First-principles data

[DFT (r2SCAN)] PbAl2HfO6 in R32: enthalpy of formation = -2.84 eV per atom